- (Be, Ge)-codoped w-AlN with Be on 25% and Ge on 25% of cation sites, zero stress, single Al24Be12Ge12N48 SQS, homogeneous polarization switching via the nonpolar h-BN-like phase: r2SCAN+rVV10 mean travel of the anions relative to the cations 1.196 Å, effective charge of an anion over its travel -2.96 e
- Si self-diffusion along the Σ3 (111)[1-10] symmetric tilt grain boundary in diamond-cubic Si, charge 0: HSE06 hybrid DFT (remark: not checked against measurements) migration barrier of the Si vacancy (along [1-10]) 0.40 eV, migration barrier of the Si vacancy (along [11-2]) 0.40 eV
- a-InGaO (In:Ga = 3:1), O atom (neighbours In at 2.14 Å (which has 4 O), In at 2.21 Å (6 O), In at 2.27 Å (5 O), In at 2.27 Å (6 O); 2.16 Å from the defect) at an O vacancy (charge +2; the missing O was bonded to 3 In and 1 Ga; nearest metals In at 2.1 Å, In at 2.2 Å, In at 2.6 Å, Ga at 2.6 Å and In at 3.6 Å), smeared by 1 eV, energy axis anchored to the peak position measured for ZnO: r2SCAN with a full core hole (remark: not checked against measurements; a learned potential made the glass) peak cross-section of the O K-edge absorption (1st of 2 peaks) 1.25 Mb, peak cross-section of the O K-edge absorption (2nd of 2 peaks) 0.91 Mb
- a-InGaZnO (In:Ga:Zn = 2:3:1), O atom (neighbours Ga at 1.89 Å (which has 4 O), Zn at 1.98 Å (4 O), In at 2.13 Å (4 O), Ga at 2.18 Å (5 O); 3.51 Å from the defect) at an O vacancy holding one H (charge 0; as H on metal; the missing O was bonded to 2 In and 2 Ga; nearest metals Ga at 2.0 Å, In at 2.1 Å, Ga at 2.2 Å, In at 2.2 Å and Zn at 3.4 Å): LAK on r2SCAN geometries (remark: not checked against measurements; a learned potential made the glass; it may ionize in a larger cell; this form is never the stable one in HSE06) isotropic ¹⁷O hyperfine coupling -87.0 MHz, principal ¹⁷O hyperfine value (smallest in size) -78.0 MHz, principal ¹⁷O hyperfine value (middle in size) -78.0 MHz, principal ¹⁷O hyperfine value (largest in size) -105 MHz
- 3C-carborundum [F-43m, #216], C self-interstitial (C(i)), 3C polytype, charge +2, D2d symmetry, local vibrational mode: the 2nd highest of 2, an asymmetric Si-C-Si stretch, degenerate, in a phonon gap: RPBE at r2SCAN's lattice (remark: its lab check passed, but had no case like this) harmonic wavenumber 708 cm-1
- antipolar orthorhombic (Pbca) HfO2 doped with 6.25 cat.% Sr, charge-compensated by oxygen vacancies on 3.12% of the O sites, film constrained in plane to the (111) net of the polar phase, biaxially strained by 0%, own lowest-energy orientation, alloy modeled by one Hf30Sr2O62 SQS: HSE06 on r2SCAN+rVV10 geometries (remark: not checked against measurements) calculated band gap (counting any defect levels) 5.79 eV
- Ni on Mo's site beside an adatom of H in free-standing monolayer 2H-MoS2: HSE06 hybrid DFT (remark: such values missed their lab check) transition level above valence band (-1/-2) 2.56 eV, transition level below conduction band (-1/-2) -0.34 eV, transition level relative to the vacuum level (-1/-2) -3.82 eV
- monoclinic HfO2(-111), OH-terminated with 2.3 terminal and 2.3 bridging groups per nm², to which 0.8 HCl per nm² were added, recoil ejection of H2O from the surface, surface-normal impulse toward the vacuum on all of H2O, linked to the slab by 1 O–Hf bond, its O located 0.59 Å below the uppermost atom, 1.31 nm² cell at 0 K: r2SCAN molecular dynamics (remark: not checked against measurements; may be off, as the trajectory didn't conserve energy well) outward kinetic energy left to the H2O once it has escaped (estimated after a recoil of 1.709 eV) 0.09 eV
- a-InGaZnO (In:Ga:Zn = 1:1:4), O atom (of those within 4 Å) whose 1s level changes most at an O vacancy (charge +2): r2SCAN with half a core hole (remark: such values missed their lab check; a learned potential made the glass; some sites include a lasting rearrangement of the glass) onset of the O K-edge absorption (where the cross-section reaches 0.25 Mb, with 1 eV broadening, calibrated to ZnO's measured peak, mean over the 4 sites where it's bonded to 4 Zn) 531.62 eV, centroid of the O K-edge absorption (over 528 to 548 eV, with 1 eV broadening, calibrated to ZnO's measured peak, mean over 24 sites) 538.66 eV, centroid of the O K-edge absorption (over 528 to 548 eV, with 1 eV broadening, calibrated to ZnO's measured peak, lowest of 24 sites) 537.80 eV, centroid of the O K-edge absorption (over 528 to 548 eV, with 1 eV broadening, calibrated to ZnO's measured peak, highest of 24 sites) 539.13 eV, scatter (1σ) of the centroid of the O K-edge absorption (over 24 sites) 0.29 eV, centroid of the O K-edge absorption (over 528 to 548 eV, with 1 eV broadening, calibrated to ZnO's measured peak, mean over the 4 sites where it's bonded to 1 Ga and 3 Zn) 538.77 eV
- H-containing Si vacancy near the interface of Si3N4 on (001) Si, 1.2 Å deep in Si, measured from interface 1: r2SCAN meta-GGA (remark: one site in one model; shallow levels aren't counted; includes a wider rearrangement of the stack) stable charge across the gap of Si -1 e
- a-InGaO (In:Ga = 2:1), O atom (of a hydroxyl; neighbours Ga at 1.93 Å (which has 5 O), In at 2.21 Å (6 O), Ga at 2.34 Å (5 O); H at 0.983 Å; 0.98 Å from the defect) at interstitial H (charge +1; as a hydroxyl; nearest metals Ga at 2.4 Å, In at 2.6 Å, Ga at 2.8 Å, Ga at 2.9 Å and In at 3.0 Å): r2SCAN with half a core hole (remark: such values missed their lab check; a learned potential made the glass) shift of the onset of the O K-edge absorption (relative to the same atom without the defect) 1.48 eV, shift of the centroid of the O K-edge absorption (relative to the same atom without the defect) 1.20 eV
- otherwise hydrogen-terminated Si(110) surface, reaction PH2* + H* → PH* + H2(g) (elimination from an adsorbed fragment; the group's H leaves with the other site's H) at two bonded surface atoms (Ge-PH2 and Ge-H), calculated in a cell of 1.25 square nanometers: r2SCAN+rVV10 (remark: the path's product lies well above the lowest) zero-point correction to the reaction energy (to the separated products) -0.19 eV
- OH-terminated α-cristobalite SiO2(101) with 4.9 single Si-OH groups per nm², band of the bend of OH bonded to Si (the highest in wavenumber of 3 such; one mode per cell) at the reacting site after the step O-Ru(C5H5)(CO)2* + H2O → O-Ru(OH)(CO)2* + CpH (earlier: RuCpEt(CO)2 binds at O-H and loses Et as C2H6), cell covering 1.6 square nanometres: rev-vdW-DF2 (remark: not checked against measurements; the product may have lower forms) infrared intensity (per cell, field normal to the surface) 0.7 km/mol
- amorphous Al2O3 with 7.2 OH per nm², band of the bend of OH bonded to two Al (the highest in wavenumber of 4 such; one mode per cell) at the reacting site after the step O-H* + HfCl4 → O-HfCl3* + HCl, 1.1 nm² cell: GGA-PBEsol (remark: such values missed their lab check in r2SCAN+rVV10; one small patch, and a learned potential made the glass; other bonds also changed, which the equation doesn't show; the product may have lower forms) harmonic wavenumber 1329 cm-1
- the gas-phase protolysis Cu(P(CH3)3)Cp + N2H4 → Cu(P(CH3)3)(NH2NH) + CpH: ωB97M-V//ωB97X-D3(BJ) (remark: this method missed its lab check on activation energies; the saddle lies below the separated products) activation enthalpy at 298 K (from separated reactants, singlet path) 95.5 kJ/mol
- N2H4 adsorbed on a (211) rhodium surface already carrying 1.7 ethylcyclopentadienyl ligands per square nanometer, 1.78 nm² of surface per periodic cell: RPBE//rev-vdW-DF2 (remark: the same calculation in rev-vdW-DF2 missed its lab check on clean surfaces) adsorption energy (negative if bound) -0.57 eV
- wurtzite zinc monoxide [P63mc, #186], F-for-O substitution complexed with a Zn monovacancy (FO–VZn), spin magnetic moments of 1 and 0 μB in charge states 0 and -1, respectively: r2SCAN meta-GGA (remark: such values missed their lab check) relaxation energy (charge 0, from the geometry of charge -1) 0.26 eV, Huang Rhys factor (charge 0, from the geometry of charge -1) 4.9, effective phonon energy (charge 0, along the 0/-1 configuration coordinate) 26 meV, relaxation energy (charge -1, from the geometry of charge 0) 0.28 eV, Huang Rhys factor (charge -1, from the geometry of charge 0) 5.3, effective phonon energy (charge -1, along the 0/-1 configuration coordinate) 30 meV
- aluminium (Al) [Fm-3m, #225], kink on the close-packed B-type step (triangular microfacet) on the (111) surface, from the unreconstructed (9 11 5) vicinal surface, kink spacing 7.1 Å, terrace width 8.2 Å: GGA-PBEsol (remark: the same calculation in r2SCAN+rVV10 missed its lab check; not converged with the slab's thickness or the k-mesh) kink formation energy 100 meV, mean distance between thermal kinks (estimated at 25 °C for independent kinks) 7.3 nm, mean distance between thermal kinks (estimated at 200 °C for independent kinks) 1.9 nm, mean distance between thermal kinks (estimated at 400 °C for independent kinks) 1.1 nm
- hafnon (hafnium(IV) silicate), Al-for-Si substitution complexed with a Ti-for-Hf substitution (AlSi–TiHf), charge +1, spin 1, about C1 symmetry, nucleus: Ti with 8 O at 1.94 to 2.35 Å, part of the defect, 4.49 Å from the atom with the most spin: r2SCAN on HSE06 geometries (remark: transition-metal guests' couplings missed their lab check; much of the isotropic part may be the PAW potential's error; the orbital term is left out, and may be large; in a test radical the isotropic part was over 25% off the all-electron value) isotropic ⁴⁷Ti hyperfine coupling a 2.78 MHz
- hexagonal gallium mononitride, Al-for-Ga substitution complexed with a Fe-for-Ga substitution (AlGa–FeGa), 0 charge state, S = 5/2, symmetry close to C1: DD-PBE0 on HSE06 geometries net spin on all the Al atoms 0.01 electrons, net spin on all the Fe atoms 4.07 electrons, net spin on all the Ga atoms 0.11 electrons, net spin on all the N atoms 0.81 electrons
- zirconium trialuminide (ZrAl3) [I4/mmm, #139], (001) cleavage, D0_23, cut between layers 2.14 Å apart, outermost Al per cell: 1 on one side, 2 on the other: RPBE on rescaled r2SCAN geometries (remark: not checked against measurements; may be of another magnetic state) relaxed work of separation (both faces together, in the 1×1 cell) 2.93 J/m², rigid work of separation (both faces together, unrelaxed) 2.98 J/m², peak traction (in rigid separation, estimated at r2SCAN's peak opening) 18.8 GPa
- O vacancy with Mg in place of Hf beside it near the interface of amorphous HfO2 on amorphous In2O3, a-In2O3 side of interface 1, d = 0.6 Å: r2SCAN meta-GGA (remark: one site in one model; shallow levels aren't counted; a nearby site is lower; a lower state of another sort isn't counted) stable charge with the Fermi level at the VBM of amorphous In2O3 2 e, stable charge with the Fermi level at the CBM of amorphous In2O3 0.00 e
- Ni2Al3 [P-3m1, #164], one N atom captured by the Ni monovacancy, N adjacent to 4 Al, relative to the defect-free crystal and gas-phase N2, pure Ni as reservoir for the removed Ni: PBEsol on rescaled r2SCAN geometries (remark: not checked against measurements) solution energy (without zero-point energy) 1.49 eV, solution energy (with zero-point energy from r2SCAN) 1.50 eV
- polar orthorhombic (Pca21) Hf0.5Zr0.5O2 with Gd on 6.25% of the cation sites, Ge on 3.12% of the cation sites and compensating vacancies on 1.56% of the O sites, stress-free, one quasi-random Zr15Hf14Gd2GeO63 cell, single domain, axis 1 the long one and 3 along the polarization as counted from fluorite: GGA-PBEsol (remark: not checked against measurements) piezoelectric constant e31 -1.25 C/m², piezoelectric constant e32 -1.36 C/m², piezoelectric constant e15 -0.07 C/m², piezoelectric constant e24 0.70 C/m²
- dissociation of adsorbed MoBr4 into adsorbed MoBr3 and Br on Cl-covered, Si-terminated tetragonal MoSi2(112) (8.1 Cl nm⁻²), 1.24 nm² of surface per periodic cell: optB88-vdW//rev-vdW-DF2 (remark: the same calculation in rev-vdW-DF2 missed its lab check on clean surfaces' barriers; the layer has a lower arrangement that the search missed; the saddle has no imaginary mode on a rigid slab; the surface itself rearranges; the layer rearranges into a higher form than its reference, and a lower one may exist; may include a further rebuilding of the surface; it binds differently on the clean surface) energy of the transition state less that on the clean surface, both relative to the gas 3.78 eV
- surface reaction CH3CHCH3_ads → CH3CHCH2_ads + H_ads on TiN(100), N/Ti termination: optB88-vdW//rev-vdW-DF2 (remark: not checked against measurements) reaction energy (each species adsorbed separately) 0.70 eV
- ordered Hf0.5Zr0.5O2 [Pc, #7], F-for-O substitution complexed with a Ti-for-Hf substitution (FO–TiHf), polar orthorhombic phase, Hf and Zr in alternate (001) planes, charge 0, spin 1/2, on the O site with 2 Hf and 1 Zr at a mean 2.11 Å, about C1 symmetry, nucleus: O with 1 Ti at 2.10 Å, 1 Hf at 2.11 Å and 2 Zr at 2.14 to 2.24 Å, 2.1 Å from the atom with the most spin: r2SCAN on HSE06 geometries (remark: in a test radical the isotropic part was over 25% off the all-electron value) isotropic ¹⁷O hyperfine coupling a -0.86 MHz, axial ¹⁷O hyperfine coupling b (A∥ = a + 2b) -3.19 MHz
- on Ir(100), the step SiH3OC(CH3)(CHC(CH3)(O))(a) → acac(a) + SiH3(a), acac: acetylacetonate: rev-vdW-DF2 (remark: this method missed its lab check; the path may rise further; it probably has a faster way to split; only an estimate, as no saddle converged; a reactant or product has no intact minimum; further bonds break past the saddle) energy of the transition state relative to the gas-phase reactant -1.99 eV
- Ta_2 cluster on monolayer MoSe2, most stable 3D or vertical isomer: r2SCAN+rVV10 (remark: the program warned about an electronic state) shortest Ta-Ta distance within the cluster 2.34 Å, shortest distance to a surface Se atom 2.46 Å, net Bader charge on the cluster 0.90 e, net Hirshfeld spin moment on the cluster 1.3 μB, adhesion energy against the free cluster frozen in this shape (positive if bound) 1.93 eV
- Ta4N5 [I4/m, #87], interstitial In diffusion: r2SCAN meta-GGA (remark: not checked against measurements; a lower path may be missing) migration barrier (along [001]) 4.28 eV, upper bound on the migration barrier (in all three dimensions) 4.87 eV, solution energy at the highest saddle (against bulk In) 8.89 eV
- substitutional chlorine impurity (Cl_O) in amorphous In-Ga-Zn-O of composition In:Ga:Zn = 4:2:3, oxygen site, original nearest neighbors: Zn 2.08 Å, In 2.11 Å, In 2.18 Å, In 2.21 Å: HISS (remark: a learned potential made the glass; not checked against measurements; one site in one model) Fermi level, counted upwards from the conduction band minimum, at which the ion takes two electrons and parts into a neutral O vacancy and a distant ion (charge +1) 0.23 eV
- free-standing (101)-oriented anatase TiO2 film (I41/amd, 4 cation layers thick), 2×1 (39 Å²), 1×[O ⟶ 2 Cl] on each face: PBEsol on r2SCAN+rVV10 geometries (remark: not checked against measurements) surface energy (mean of both faces, relative to the crystal and free HCl and H2O at 0 K) 0.27 J/m², energy change from the bare film (per O replaced by 2 Cl, taking up HCl and giving off H2O, negative if favorable) -0.756 eV, magnitude of the difference between its faces' vacuum levels 0.00 eV